Calculated properties

Task: estimate the r2SCAN on HSE06 geometries result for a strontium–vacancy defect pair (Sr_{La}–Va_{O}) in A-La2O3 (net charge 0, electron spin 1/2, host O site with 6 bonds to La averaging 2.73 Å, symmetry close to Cs).
Answer: total net spin on lanthanum atoms 0.65 electrons, total net spin on oxygen atoms 0.25 electrons and total net spin on strontium atoms 0.11 electrons